Calculated properties

* amorphous HfO2 surface bearing 6.7 OH groups per nm², MoCl5 adsorbed on a full inhibitor layer of (dimethylamino)trimethylsilane (bound by SiMe3(NMe2) + H* → SiC3H9* + C2H7N; 2.5 per nm²), less one molecule per cell,, 1.19 nm² cell: r2SCAN+rVV10 (remark: one patch of a glass that a learned potential made) shortest Cl–Hf distance between the molecule and the surface (Cl in the molecule, Hf in the surface) 2.75 Å, shortest Mo–O distance between the molecule and the surface (Mo in the molecule, O in the surface) 1.78 Å, z(Mo, precursor) − z(top heavy atom, undisturbed layer) -2.8 Å, total Bader charge of the adsorbed molecule -0.55 e